Calculated properties

Calculations on a pair made of a Mg substitutional on Hf and a N substitutional on O (Mg<sub>Hf</sub>–N<sub>O</sub>) in ferroelectric orthorhombic HfO<sub>2</sub> (charge +2, spin 1/2, on the O site with 3 Hf at a mean 2.10 Å, about C1 symmetry, nucleus: O with 4 Hf at 2.12 to 2.28 Å, 2.55 Å from the atom with the most spin) with DD-PBE0 on HSE06 geometries (remark: the electron may be partly the host's own) yield a ¹⁷O A<sub>iso</sub> of -4.23 MHz, an A<sub>dip</sub>(¹⁷O) (A∥ = A<sub>iso</sub> + 2A_dip) of -2.76 MHz, a ¹⁷O nuclear quadrupole coupling e²Qq/h of -1.44 MHz and a ∫(ρ↑ − ρ↓) dV over the atom's Voronoi cell of 0.015 electrons.